sapphire (aluminum oxide), pair made of Hf on the Al site and an O vacancy, charge 0, spin 1/2, about C1 symmetry, nucleus: Al with 5 O at 1.88 to 2.02 Å, 2.91 Å from the atom with the most spin / DFT-HSE06 (remark: the isotropic part lacks core polarization) / isotropic ²⁷Al hyperfine coupling a: 175 MHz / axial ²⁷Al hyperfine coupling b (A∥ = a + 2b): 10.0 MHz
wurtzite AlN in P63mc, Ge on Al's site next to S on N's site, charge +1, spin 1/2, about Cs symmetry, nucleus: Al with 4 N at 1.88 to 1.90 Å, 4.92 Å from the atom with the most spin, mean of 2 alike / DD-PBE0 on HSE06 geometries (remark: this charge is never the stable one; the isotropic part lacks core polarization) / isotropic ²⁷Al hyperfine coupling a: 16.5 MHz / axial ²⁷Al hyperfine coupling b (A∥ = a + 2b): 1.01 MHz